{"formula": "amorphous Al2O3 surface with OH at an areal density of 7.2 nm⁻²", "case": "surface Al atom (bonded to 5 O; 3.2 Å below the surface's top heavy atom; one of 3 alike)", "xc": "r²SCAN ΔSCF on r²SCAN+rVV10 geometries", "remark": "one small patch, and a learned potential made the glass; the surface is metastable, as it has a lower form; its calibration, in a metal, may not carry over", "Al 2p3/2 XPS binding energy on the vacuum scale with single-line experimental calibration [eV]": 79.84}